Simulation summary

RPBE predicts that the Σ19 (532)[-111] symmetric tilt grain boundary in bcc W (remark: not checked against measurements) has a W_sep (work of separation) of 4.62 J/m^2.

RPBE predicts that the fcc Ir Σ29(423)/[11-2] symmetric tilt boundary (remark: not checked against measurements) has a W_sep (work of separation) of 3.49 J/m^2.

PBEsol gives the Σ9 (771)/(-5-57)[1-10] asymmetric tilt grain boundary in diamond-cubic Ge (remark: not checked against measurements; a lower structure may exist; may not be converged) a W_sep (work of separation) of 1.83 J/m^2.

PBEsol predicts that the (31-42) twin boundary in hcp Re (remark: not checked against measurements; may depend on the cell's size) has a W_sep (work of separation) of 5.69 J/m^2.

HSE06 gives the Σ99 (771)[1-10] symmetric tilt grain boundary in diamond-cubic C (remark: not checked against measurements; a lower structure may exist; the work of separation may be too high; may not be converged) a W_sep (work of separation) of 8.49 J/m^2.

r2SCAN predicts that hcp Ru(0001) / 7 O atoms nm⁻² / hcp Ru(0001) (stacking from bottom to top, close-packed rows parallel) (remark: this method missed its lab check; an idealized interface; the parted faces rebuild; a lower structure may exist) has a work of separation for the easiest cleavage plane of 3.41 J/m^2.

r2SCAN gives the Σ27 (552)[1-10] symmetric tilt grain boundary in bcc Fe (remark: not checked against measurements; r2SCAN probably overstates its magnetism) a W_sep (work of separation) of 3.91 J/m^2.

r2SCAN gives the Σ51 (551)[1-10] symmetric tilt grain boundary in bcc Mo (remark: not checked against measurements) a W_sep (work of separation) of 4.59 J/m^2.

r2SCAN gives the Σ39 (752)[-111] symmetric tilt grain boundary in fcc Rh (remark: not checked against measurements) a W_sep (work of separation) of 3.81 J/m^2.

RPBE predicts that the Σ11 (441)/(-2-25)[1-10] asymmetric tilt grain boundary in bcc Ta (remark: not checked against measurements; may depend on the cell's size) has a W_sep (work of separation) of 3.59 J/m^2.

PBEsol predicts that the Σ49 (9-14)[11-2] symmetric tilt grain boundary in bcc Nb (remark: not checked against measurements; a lower structure may exist; may depend on the cell's size) has a W_sep (work of separation) of 3.76 J/m^2.

r2SCAN gives the Σ25 (710)[001] symmetric tilt grain boundary in diamond-cubic Si (remark: not checked against measurements) a W_sep (work of separation) of 2.37 J/m^2.

RPBE gives the metal-to-metal interface of fcc Cu(111) with an interfacial F dose of 7.5 × 10¹⁴ at/cm² (bottom to top, close-packed rows parallel, leads twinned) (remark: the same calculation in r2SCAN missed its lab check; an idealized interface; the parted faces rebuild) a work of separation for the easiest cleavage plane of 0.62 J/m^2.

r2SCAN predicts that the Σ3 (112)[1-10] symmetric tilt grain boundary in rock-salt TaC (remark: not checked against measurements) has a W_sep (work of separation) of 4.55 J/m^2.

PBEsol gives the (001) twin boundary in β-Ga2O3 (remark: not checked against measurements; the cut leaves faces that lie above the crystal's plain ones) a W_sep (work of separation) of 2.48 J/m^2.

r2SCAN predicts that the [1-10] symmetric tilt boundary Σ17(223) in Al (fcc) (remark: not checked against measurements) has a W_sep (work of separation) of 1.54 J/m^2.

r2SCAN predicts that the (012) twin plane in monoclinic ZrO₂ (remark: not checked against measurements; a lower structure may exist; may depend on the cell's size) has a W_sep (work of separation) of 1.91 J/m^2.

r2SCAN gives the (21-34) twin boundary of WC (WC structure) (remark: not checked against measurements; may not be converged) a W_sep (work of separation) of 4.78 J/m^2.

PBEsol gives the (11-25)[1-100] symmetric tilt grain boundary in hcp Ti (remark: not checked against measurements; a lower structure may exist; the work of separation may be too high; may not be converged; may depend on the cell's size; the boundary is a wide layer) a W_sep (work of separation) of 4.12 J/m^2.

r2SCAN predicts that the bcc Mo(110) / 3.1 O atoms per nm² / hcp Ru(0001) junction (listed from the bottom up, matched at 14:15 surface cells, strained by up to 1.4%, each crystal's close-packed rows turned from the last one's by 11°) (remark: this method missed its lab check; an idealized interface) has a work of separation for the easiest cleavage plane of 3.90 J/m^2.

PBEsol gives the Σ13 (431)[-111] symmetric tilt grain boundary in L12 Al3Sc (remark: not checked against measurements) a W_sep (work of separation) of 2.29 J/m^2.

PBEsol predicts that the (012)-twin boundary in the C54 form of TiSi₂ (axes labelled shortest to longest as a, b, c) (remark: not checked against measurements) has a W_sep (work of separation) of 3.20 J/m^2.

RPBE gives the C54 TiSi2(001) / 7.7 O atoms per nm² / bcc Mo(110) junction (order: bottom to top, matched surface cells: 4:11, maximum strain: 2%, rotation of close-packed rows from the preceding crystal's: 13°, axis convention: a < b < c) (remark: the same calculation in r2SCAN missed its lab check; an idealized interface; the parted faces rebuild; a lower structure may exist) a work of separation for the easiest cleavage plane of 1.24 J/m^2.

r2SCAN gives the hcp Ru(0001) / 7.1 O atoms per nm² / fcc Rh(111) junction (ordered bottom → top, strained ≤0.3%, close-packed directions in parallel) (remark: this method missed its lab check; an idealized interface; the parted faces rebuild; it has moments that may be an artifact) a work of separation for the easiest cleavage plane of 2.63 J/m^2.